Computed values

When an N atom (in C4H14N3Zr; bonded to 2 H and Zr; accepting an H bond from N) of the adsorbed product of the step N-Zr(NMe2)3* + NH3 → N-Zr(NH2)(NMe2)2* + HNMe2 (earlier: Zr(NMe2)4 binds at N-H and loses NMe2 as HNMe2) on (0001) face of beta-Si3N4 bearing 6.0 NH2 and 6.0 NH species per square nanometre (surface coverage 0.67 nm⁻²) is calculated with r²SCAN on r²SCAN+rVV10 geometries (remark: the product may have lower forms), the ground-state q_Bader(N) is -1.40 e, the net Bader charge of the core-ionized nitrogen atom, core-hole charge included is -1.28 e and the increase in the adsorbate's Bader electron population with the core hole (an overestimate of the charge transfer) is 0.17.